Simulation summary

Q: What does PBEsol give for the band of the bend of NH bonded to two Si (the highest in wavenumber of 3 such; one mode per cell) at the reacting site after the step N-H* + SiMe2(NMe2)2 → N-SiMe2(NMe2)* + HNMe2 on NH2/NH-terminated β-Si3N4(0001) (6.0 NH2 nm⁻², 6.0 NH nm⁻²) (simulation cell of 1.5 nm²) (remark: not checked against measurements; the product may have lower forms)?
A: The infrared intensity (per cell, field normal to the surface) is 87 km/mol.

Task: estimate the r2SCAN+rVV10 result for the band of the Hf-O stretch of OH bonded to Hf (mixed with the torsion of OH bonded to Hf; one mode per cell) at the reacting site before the step O-H* + SiMe3(NMe2) → O-SiMe3* + HNMe2 on hydroxylated (-111) surface of monoclinic HfO2 with 2.3 terminal OH/nm² and 2.3 bridging OH/nm² (simulation cell of 1.3 nm²) (remark: not checked against measurements).
Answer: infrared intensity (per cell, field normal to the surface) 3.7 km/mol

Task: estimate the PBEsol result for the band of the symmetric Ge-H stretch of GeH3 bonded to Ge (one mode per cell) at the reacting site before the step GeH3* → GeH* + H2(g) (at the two atoms of one dimer (Ge-GeH3 and Ge-H)) on H/Si(001)-(2×1) (fully covered apart from the reacting sites) (simulation cell of 2.4 nm²) (remark: not checked against measurements; rough, from few k-points).
Answer: infrared intensity (per cell, summed over both in-plane directions) 56 km/mol

Task: estimate the PBEsol result for the band of the Ga-H stretch of GaH bonded to three N (one mode per cell) at the reacting site before the step H* + H* → H2(g) (at two bonded surface atoms (Ga-H and N-H)) on otherwise clean GaN(10-10) (simulation cell of 1.3 nm²) (remark: not checked against measurements; rough, from few k-points).
Answer: infrared intensity (per cell, summed over both in-plane directions) 15 km/mol